1. clean (110) surface of molybdenum in comparison with amorphous Ta2O5 bearing 4.7 OH per square nanometer, initial uptake of MoO2Cl2 after the inhibitor aniline (100 Pa; a layer with a one-molecule gap in each cell wherever it stays), precursor partial pressure 10 Pa: transition-state theory on optB88-vdW//r2SCAN+rVV10 (no better than guessing on published processes) (remark: r2SCAN+rVV10 missed its lab check on sticking probabilities; first steps on ideal surfaces, not a film's selectivity; one patch of a glass that a learned potential made; the slab has a lower form; this approach missed its lab check on selectivity; uptake on Mo(110) may be too high; uptake on Ta2O5 may be too low) log10 of the uptake rate ratio of Mo(110) to Ta2O5 at 250 °C 4.2, log10 of the uptake rate ratio of Mo(110) to Ta2O5 at 400 °C 4.3, log10 of the uptake rate ratio of Mo(110) to Ta2O5 at 550 °C 4.3